Within r2SCAN meta-GGA, Zn4SiS6 (Cc) is found to have a strongest infrared line of 578 cm-1, a strongest infrared line's intensity of 457 km/mol, a total infrared intensity of 3770 km/mol and a highest polar longitudinal frequency of 604 cm-1.
Within r²SCAN+U, Y3MnO6 (Cmc21) is found to have a mean on site force constant (Y) of 239 N/m, a mean on site force constant (Mn) of 261 N/m and a mean on site force constant (O) of 171 N/m.